Simulation summary

Task: estimate the rVV10 result for C10H10Cl2HgN6O2 (P-1, triclinic) (remark: without LO-TO splitting).
Answer: maximum zone-center phonon frequency (no LO-TO splitting) 3431 cm-1

Q: What does PET-OMat-S (machine-learned potential) give for Mg3Cu3As4 (P-43m, cubic) (remark: without LO-TO splitting)?
A: The maximum zone-center phonon frequency (no LO-TO splitting) is 270 cm-1.